{"compound": "the gas-phase reaction LaCp3 + H2O → LaCp2(OH) + CpH", "method": "ωB97M-V//PBE0-D3(BJ)", "remark": "not checked against measurements", "ΔH(298 K) of reaction [kJ/mol]": 53.0, "Gibbs energy change on reaction at 298 K and 1 bar [kJ/mol]": 33, "Gibbs energy change on reaction at 500 K and 1 bar [kJ/mol]": 20, "Gibbs energy change on reaction at 700 K and 1 bar [kJ/mol]": 7}
{"compound": "gas-phase reaction HfCpCl3 + cyclo[OSiH2OSiH2] → Hf(OSiH2OSiH2Cl)CpCl2", "system": "second reactant: a molecular model of a siloxane ring of two Si; surface modeled: silica", "method": "PBE0-D3(BJ)//ωB97X-D3(BJ)", "remark": "not checked against measurements", "molar reaction enthalpy Δ_rH at T = 298 K [kJ/mol]": -128.3}
{"compound": "the gas-phase reaction AlH2Br → AlBr + H2", "method": "PBE0-D3(BJ)", "remark": "not checked against measurements", "enthalpy change for the reaction at 298 K [kJ/mol]": 69.3, "ΔS_rxn (298 K, 1 bar) [J/(mol K)]": 105}
{"compound": "gas-phase reaction RuOF4 + SiH3N(CH3)2 → RuO(N(CH3)2)F3 + SiH3F", "method": "r2SCAN-D4//ωB97X-D3(BJ)", "remark": "not checked against measurements", "molar reaction enthalpy Δ_rH at T = 298 K [kJ/mol]": -185.6}
{"compound": "gas-phase reaction SnH3(SiH3) → SnH2 + SiH4", "method": "ωB97M(2)//PBE0-D3(BJ)", "remark": "not checked against measurements", "ΔH(298 K) of reaction [kJ/mol]": 100.0}
{"compound": "gas-phase oxidative addition RhCp + CH3CH2I → Rh(C2H5)CpI", "method": "r2SCAN-D4//ωB97X-D3(BJ)", "remark": "the same calculation in ωB97M-V missed its lab check on transition metals' reaction enthalpies", "molar reaction enthalpy Δ_rH at T = 298 K [kJ/mol]": -293.0}
{"compound": "gas-phase reaction AlH(CH3)I → AlI + CH4", "method": "RPBE//PBE0-D3(BJ)", "remark": "not checked against measurements", "enthalpy change for the reaction at 298 K [kJ/mol]": 37.3}
{"compound": "gas-phase reaction SbH2(OtBu) → SbH + tBuOH", "method": "PBE0-D3(BJ)", "remark": "not checked against measurements", "ΔH(298 K) of reaction [kJ/mol]": 86.2, "ΔS_rxn at 298 K and 1 bar [J/(mol K)]": 144}
{"compound": "gas-phase reaction RhHI2 → RhI + HI", "method": "PBE0-D3(BJ)", "remark": "not checked against measurements; a ground state's spin is unsure; spin-orbit coupling is treated only roughly", "ΔH(298 K) of reaction [kJ/mol]": 151.8, "ΔS_rxn at 298 K and 1 bar [J/(mol K)]": 131}
{"compound": "gas-phase reaction Ir(MeCp)(chd) + HF → IrF(chd) + MeCpH", "system": "chd: 1,3-cyclohexadiene", "method": "PBE0-D3(BJ)", "remark": "not checked against measurements", "ΔH(298 K) of reaction [kJ/mol]": 181.3, "ΔS_rxn at 298 K and 1 bar [J/(mol K)]": 56}
{"compound": "gas-phase reaction Co(iPr-amd)2 + NH3 → Co(NH2)(iPr-amd) + HiPr-amd", "system": "iPr-amd: N,N'-diisopropylacetamidinato", "method": "PBE0-D3(BJ)", "remark": "not checked against measurements", "ΔH(298 K) of reaction [kJ/mol]": 96.8, "ΔS_rxn at 298 K and 1 bar [J/(mol K)]": 56}
{"compound": "gas-phase reaction OsCp2 + H2O → OsCp(OH) + CpH", "method": "ωB97M(2)//PBE0-D3(BJ)", "remark": "not checked against measurements", "ΔH(298 K) of reaction [kJ/mol]": 286.0}